DFT results

- Hf₂In₄Sn (space group No. 127): PBEsol formation energy -0.23 eV atom⁻¹
- Tc9Al8Ge10 (space group Cm), interstitial H: r2SCAN binding energy Eb of one inserted H atom -1.11 eV, partial atomic volume of a single added H atom 3.8 Å^3, difference in total cell magnetic moment (with minus without one interstitial H atom) 0.00 Bohr magnetons